Computed values

At the r2SCAN on r2SCAN+rVV10 geometries level, the reaction As-Se + H2 → As-H + H-Se of one molecule with one As-Se bond in amorphous As2Se3 (at one 2.45 Å bond picked as typical, with the attacked As bonded to 3 Se, and the leaving Se to 2 As at an angle of 85° to the bond) (remark: the same calculation in r2SCAN+rVV10 missed its lab check on reaction energies; a learned potential made the glass) shows an E(product) − E(empty glass) − E(free molecule) of 0.54 eV.
According to r2SCAN-D4/SMD//B3LYP-D4, the aqueous cleavage of the Si-C bond of SiF3-CH=CH2 (a cluster model of a low-k film, as made or after a plasma) by acid hydrolysis with H3O⁺ (plus 3 explicit H2O, etchant conc. 1 M, proceeding associatively) (remark: this method missed its lab check; probably too high, as the hydronium must stay beside the bond) has a Gibbs free energy barrier at 25 °C (largest rise from the reactants or any preceding minimum) of 124.0 kJ/mol and a log10(k_Eyring/s⁻¹) per bond at 25 °C with 1 mol/L etchant of -8.9.
According to HSE06 on r2SCAN geometries, a Zn atom (bonded to 4 O at 1.92 to 2.04 Å) in a-In-Zn-O (cation ratio In:Zn = 1:5) (melt-quench model no. 5, without defects) (remark: such values missed their lab check; a learned potential made the glass) has a ⁶⁷Zn quadrupole coupling C_Q (eQV_zz/h) of 23.4 MHz.
According to rev-vdW-DF2, CH2OH on the Ru(10-15) surface at a 2,4-dimethylpentadienyl precoverage of 1.2 nm⁻² (1.69 nm² cell, dmpd: 2,4-dimethylpentadienyl) has a net Bader charge of the adsorbate of -0.24 e, a work function change upon adsorption, ΔΦ of -0.04 eV and a harmonic ν_max of the adsorbate of 3274 1/cm.
According to RPBE ΔSCF on r2SCAN+rVV10 geometries, a C atom (in CH3AlCl; bonded to 3 H and Al) of the adsorbed product of the step AlMe2Cl → AlMeCl* + Me* on bare TiN(100) (coverage 0.86 per nm²) (remark: its lab check passed, but had no case like this; the program warned about the relaxation's electronic state; the product may have lower forms) has a C 1s binding energy (referenced to the Fermi level, calibrated to one measured line) of 284.21 eV.
At the PBEsol on rescaled r2SCAN geometries level, an unsupported (111) film with a thickness of 3.08 nm, made of cubic Rh (Fm-3m) (14 atomic planes, ordered array of 8 O adatoms per nm² on the upper surface) (remark: not checked against measurements) shows a surface binding energy per adsorbed O atom with respect to ½ O2 (negative if favourable, not ZPE-corrected) of -2.08 eV.
According to r2SCAN ΔSCF on r2SCAN+rVV10 geometries, an Al atom (bonded to 3 C, and to F of the surface) of intact adsorbed AlEt3 on 2×1-reconstructed Si(100) slab with both atoms of every dimer singly F-terminated (coverage = 0.85/nm2) (remark: not checked against measurements; at best metastable, as a reacted form is lower) has a ΔBE(Al 2p3/2) relative to Al bound to 3 C in TEAl vapor of -1.13 eV, an initial-state part of the Al 2p3/2 shift (relative to Al bonded to 3 C in gaseous AlEt3) of 0.08 eV and a final-state (screening) part of the Al 2p3/2 shift (relative to Al bonded to 3 C in gaseous AlEt3) of -1.21 eV.
According to HSE06-D3(BJ)//r2SCAN+rVV10, the reaction O-H* + ZrBr4 → O-ZrBr3* + HBr (first ligand exchange) on monoclinic HfO2(-111) hydroxylated to 2.3 terminal OH/nm² and 2.3 bridging OH/nm² (A_cell = 1.31 nm²) (remark: not checked against measurements; includes a rearrangement of the surface; other bonds change too) has a pre-reaction adsorption energy (negative = energetically favorable) of -3.43 eV.
At the ωB97X-D3(BJ) level, the exchange reaction Co(CH2CHCH2)(CO)3(g) + SiH(CH3)3(g) → CoH(CO)3(g) + Si(CH2CHCH2)(CH3)3(g) shows an activation entropy ΔS‡ at 298 K and 1 bar for the singlet pathway from isolated reactants of -182.5 J/(mol K) and a ΔE_ZPE (singlet TS minus separated reactants) of 3.1 kJ/mol.
At the rev-vdW-DF2 level, the band of the bend of OH bonded to Ga and In (mixed with the bend of OH bonded to two Zn; the 3rd highest in wavenumber of 4 such; one mode per cell) at the reacting site before the step O-H* + WF6 → O-WF5* + HF on a-InGaZnO4 terminated by OH at an areal density of 6.9 nm⁻² (1.2 nm² per periodic cell) (remark: not checked against measurements; one small patch, and a learned potential made the glass) shows an IR intensity per cell with the field normal to the surface of 1.4 km/mol.
According to HSE06 on r2SCAN geometries, a Zn atom (bonded to 5 O at 1.88 to 2.32 Å) in amorphous mixed oxide of indium, gallium and zinc in the atomic proportions 2:1:3 (melt-quench model no. 6, without defects) (remark: such values missed their lab check; a learned potential made the glass) has a ⁶⁷Zn quadrupole coupling C_Q (eQV_zz/h) of -32.5 MHz.
At the RPBE//rev-vdW-DF2 level, C2H5(ads) → CH3CH(ads) + H(ads) on Al-terminated NiAl(100) (remark: not checked against measurements) shows a ΔE_rxn (species adsorbed separately) of -0.05 eV.
At the ωB97M-V/SMD//B3LYP-D4 with no outer waters level, aqueous-phase [Cu(C3H4N2)3]+ (trigonal planar, singlet, ligand bound by 3 ring N, protonated at ring N ×3; ligand, in any protonation state: imidazole) shows a HOMO level of -8.460 eV, a LUMO energy level (E_LUMO, potentially a diffuse state) of 0.917 eV, an implicit solvation energy of -195.1 kJ/mol and a μ (center-of-mass origin) of 1.42 D.
According to HSE06 on r2SCAN geometries, an In atom (neighbours O at 2.06, 2.15, 2.20 and 2.25 Å; H at 1.77 Å; nearest metal Zn at 3.03 Å; 1.77 Å from the defect) at an O vacancy with one H 2.6 Å away (charge -1; as H on metal; the missing O was bonded to 2 In and 2 Zn; the metals nearest to the vacant site are Zn at 1.6 Å, In at 1.9 Å, In at 2.1 Å, Zn at 2.5 Å and Zn at 3.5 Å) in amorphous In-Ga-Zn oxide (In:Ga:Zn = 2:1:1) (remark: such values missed their lab check, which had only other elements; a learned potential made the glass; metals trap two of the electrons, and in HSE06 such forms are almost never as stable as charge +1) has a ¹¹⁵In NQCC (C_Q) of 258 MHz and an EFG tensor asymmetry of 0.70.
According to r2SCAN meta-GGA, an O atom (bonded to 3 In; 2.77 Å from the defect) at an O vacancy (charge +2; the missing O was bonded to 2 In, 1 Ga and 1 Zn; nearest metals In at 2.5 Å, Zn at 2.5 Å, In at 2.6 Å, Ga at 3.1 Å and Ga at 3.1 Å) in amorphous mixed oxide of indium, gallium and zinc in the atomic proportions 3:2:1 (remark: not checked against measurements; a learned potential made the glass; without the cell's charged background, about 0.2 eV higher per unit of positive charge; with the core hole its sign may differ) has an initial-state ΔBE(O 1s) vs. the O mean in the defect-free film of -0.21 eV and an initial-state contribution to the O 1s binding energy shift, referenced to the same atom with no defect present of 0.23 eV.
According to HSE06 hybrid DFT, a C dangling bond (backed by three C, a C on a Si site of the top layer) with added S near the interface of SiO2 on the polar faces of 4H-SiC (model 4) (interface 1 (SiO2 on the silicon face, (0001), of 4H-SiC), 1.1 Å into the 4H-SiC) (remark: one site in one model; its depth differs with its charge) has a net spin magnetic moment in charge state 0 of 1 Bohr magnetons, a nearest-neighbor distance of the S atom, to C, charge state 0 of 1.781 angstrom, a q_IAO(S), charge state 0 of 0.10 e and a highest Hirshfeld atomic spin density, on S, q = 0 of 0.76 Bohr magnetons.
At the binary-encounter-Bethe (BEB) theory on Hartree-Fock orbitals with an ωB97M-V threshold level, gaseous Ti(NEt2)4 (name: tetrakis(diethylamido)titanium) (remark: not checked against measurements) shows a total EI cross section (8 eV) of 0.379 Å², a total EI cross section (10 eV) of 1.45 Å², a total EI cross section (12 eV) of 2.85 Å², a total EI cross section (15 eV) of 7.02 Å², a total EI cross section (20 eV) of 18.7 Å² and a total EI cross section (30 eV) of 36.5 Å².
According to rev-vdW-DF2, CCHCH2CHCCH2CH2CO_ads on platinum (111) (remark: this method missed its lab check) has a formation energy E_f with respect to gaseous CH4, H2O and H2 of 6.96 eV.
According to TASK, an O interstitial defect near the Al2O3–GaN(0001) interface (3.2 Å into the GaN from interface 1, the Ga face, (0001), of GaN against Al2O3, bonded to 4 Ga at charge +2, bonded to 2 Ga + 1 N at charge 0) (remark: one site in one model; shallow levels aren't counted; includes a wider rearrangement of the stack; the defect moves or rebonds away from this site) has a stable charge state at the VBM of GaN of 2 e and a stable charge state for the Fermi level at the GaN conduction band minimum of 0.00 e.
According to PBEsol ΔSCF on HSE06 geometries, a Ge atom (bonded to 3 Si at 2.40 to 2.69 Å and 1 Ge at 2.45 Å; 3.5 Å from the defect's centre; 4.7 Å into the Si0.5Ge0.5 from the interface) at a Ge vacancy (charge -2; 2.1 Å into the Si0.5Ge0.5 from the interface) in a stack of pseudomorphic Si0.5Ge0.5/Si(001) (remark: atoms' shifts narrowly missed their lab check; one small model of the interface) has a Ge 2p core-level shift relative to the mean binding energy inside defect-free Si0.5Ge0.5 of -0.77 eV, an initial-state Ge 2p CLS vs. the mean line of the defect-free Si0.5Ge0.5 interior of -0.69 eV and a total Ge 2p BE shift minus its initial-state part (ref. mean line inside defect-free Si0.5Ge0.5) of -0.08 eV.
According to HSE06 hybrid DFT, Ta on the Zr site complexed with Mg on the Zr site (Ta_{Zr}–Mg_{Zr}) in monoclinic O2Zr (P21/c) (charge -2, spin 1/2, about C1 symmetry, nucleus: Ta with 7 O at 2.00 to 2.25 Å, part of the defect and with the most spin) (remark: transition-metal guests' couplings missed their lab check; much of the isotropic part may be the PAW potential's error; the PAW potential made test molecules' isotropic parts too large; the orbital term is left out, and may be large; the isotropic part lacks core polarization; in a test radical the isotropic part was over 25% off the all-electron value) has a tantalum-181 hyperfine A-tensor principal value closest to zero of -297 MHz, a ¹⁸¹Ta hyperfine matrix eigenvalue with the middle absolute value of -421 MHz and a ¹⁸¹Ta hyperfine tensor principal value of largest magnitude of -550 MHz.
At the ωB97X-D3(BJ) level, the transition state of the gas-phase oxygen transfer RuH2(PF3)3 + N2O → RuH2(O)(PF3)3 + N2 (triplet path, step 1 of 2) shows a magnitude of the imaginary vibrational frequency of 197 1/cm, a Ru···N separation in the additional bonding contact between the reactants of 2.42 angstrom, a Ru-N Mayer bond order (extra bond between the reactants) of 0.38, a net charge of the first reactant fragment from Hirshfeld population analysis of 0.36 e and a fragment spin population of reactant 1 of 0.95.
According to RPBE//r2SCAN+rVV10, the reaction I* + H* → HI(g) (recombinative desorption) at the two atoms of one dimer (Si-I and Ge-H) on otherwise H-covered Si(001) with a (2×1) reconstruction (in-plane supercell area 2.36 nm²) (remark: r2SCAN+rVV10 missed its lab check on barriers; a lower path may exist; no saddle was found) has an E_a of 2.08 eV.
According to PBEsol on HSE06 geometries, Mn on the Si site (Mn_{Si}) in zincblende CSi (3C polytype, charge 0, spin 3/2, about Cs symmetry, nucleus: Si with 4 C at 1.88 to 1.89 Å, 3.08 Å from the atom with the most spin, mean of 2 alike) (remark: the isotropic part lacks core polarization) has an isotropic hyperfine interaction with the ²⁹Si nucleus of -9.12 MHz and a silicon-29 dipolar hyperfine coupling constant (A∥ − A_iso)/2 of -0.79 MHz.
According to r2SCAN meta-GGA, Si on the Ga site complexed with Mn on the Ga site (Si_{Ga}–Mn_{Ga}) in wurtzite GaN (P63mc) (charge +1, Cs symmetry, local vibrational mode: the 3rd highest of 8) (remark: may lie within the host's longitudinal optical band) has a fraction of the mode's kinetic energy on an N atom 1.78 Å from the defect's Si (larger fraction of 2 such atoms) of 0.36, a mode kinetic energy fraction on N at 1.78 Å from the defect Si atom (lower value of 2 such neighbors) of 0.27 and a KE(defect Si)/KE(mode) of 0.17.
According to TASK, V_O near the orthorhombic HfO2(100)/amorphous Al2O3 interface (4.6 Å inside o-HfO2 from interface #2, site with 3 Hf neighbours) (remark: one site in one model; the same calculation in HSE06 missed its lab check) has an effective correlation energy U_eff at charge state +1 of 0.56 eV, an effective correlation energy U_eff at charge state 0 of 1.33 eV and an effective correlation energy U_eff at charge state -1 of -0.32 eV.
According to DFT (PBEsol), Ga interface diffusion at the Ru(0001) ∥ TiN(111) CSL interface (Ti termination) (surface cell ratio 16:13, misorientation 13.9°, ε1 = 0.3% and ε2 = 0.3% in TiN) (remark: the same calculation in r2SCAN missed its lab check; an idealized interface) has an activation energy Q for diffusion parallel to [2-1-10], incl. any defect formation of 3.83 eV, an activation energy Q for diffusion parallel to [01-10], incl. any defect formation of 3.83 eV, a change in diffusion activation energy from bulk to boundary (direction of lowest activation energy) of -1.11 eV and a Q_gb − Q_v + E_seg (minimum over directions, E_seg < 0 for segregation) of -1.68 eV.
At the r2SCAN with half a core hole level, an O atom (neighbours Zn at 1.92 Å (which has 4 O), Zn at 2.04 Å (4 O), Ga at 2.08 Å (4 O), In at 2.12 Å (5 O); 2.49 Å from the defect) at an O vacancy (charge 0; the missing O was bonded to 2 Ga and 2 Zn; nearest metals Ga at 1.5 Å, Ga at 1.6 Å, Zn at 2.5 Å, Zn at 2.8 Å and Zn at 3.3 Å) in amorphous In-Ga-Zn oxide (In:Ga:Zn = 1:1:4) (1 eV broadening, energy scale calibrated to ZnO's measured peak) (remark: such values missed their lab check; a learned potential made the glass; includes a lasting rearrangement of the glass) shows a X-ray absorption onset E_onset at the O K edge (0.25 Mb criterion) of 531.32 eV, an O K-edge XAS intensity-weighted average energy (IWAE, 528–548 eV) of 538.69 eV, an O K-edge XANES peak energy (peak 1 of 3) of 533.7 eV, an energy of the 2nd of 3 peaks in the O K-edge XANES of 535.4 eV and an oxygen K-edge NEXAFS peak position (3rd peak out of 3) of 538.7 eV.
According to rev-vdW-DF2//r2SCAN+rVV10, a neutral Be atom on Ga's site in clean GaP(110) (1.25 nm² cell) (remark: r2SCAN+rVV10 missed its lab check) has a ΔE_seg from layer 6 to the surface layer, negative when the atom prefers the surface layer of 0.22 eV, an E_seg(6→2), negative = favourable of 0.14 eV, a segregation energy from the 6th to the 3rd atomic layer, negative if favorable of 0.00 eV and a segregation energy from layer 6 to layer 4, negative if favorable of -0.01 eV.
According to ωB97M-V/SMD//B3LYP-D4, the first reaction intermediate in the hydrolytic scission of the Si–O linkage of Si(OH)2F–OSi(OH)3 (modelling SiO2) by H2O in water (6 further explicit waters, in pure water, associative path; at this point: adduct) has a Si(central)–O(leaving) Wiberg index of 0.69, a charge of the central Si in Knizia's intrinsic atomic orbital scheme of 1.93 e and an IAO charge q(O) of the leaving atom of -1.03 e.
According to r2SCAN meta-GGA, Nb on the Sc site (Nb_{Sc}) in cubic AlSc (Pm-3m) (remark: not checked against measurements) has a dissolution energy of Nb with elemental bulk Nb and Sc as reference states of 1.08 eV.
According to r2SCAN meta-GGA, an unsupported (111) film with a thickness of 1.09 nm, made of cubic AlNb3 (Pm-3n) (15 atomic layers, Al-terminated on both sides, T = 300 K, transport along [10-1], projected onto atomic spheres) has a fraction of the ballistic conductance carried by layer 13 from the top (Al) of 0.4 %, a fraction of the ballistic conductance carried by layer 14 from the top (Nb) of 14.6 % and a fraction of the ballistic conductance carried by layer 15 from the top (Al) of 0.6 %.